Simulation summary

compound	symmetry	case	method	distance between Ru and its nearest neighbor O in the +4 charge state [Å]	off-center displacement of Ru (charge state +4) [Å]	distance between Ru and its nearest neighbor O in the +3 charge state [Å]	off-center displacement of Ru (charge state +3) [Å]	distance between Ru and its nearest neighbor O in the +1 charge state [Å]	off-center displacement of Ru (charge state +1) [Å]
monoclinic ZrO2	P21/c	Ru on Zr's site	DD-RSH-CAM	1.88	0.22	1.89	0.16	1.86	0.27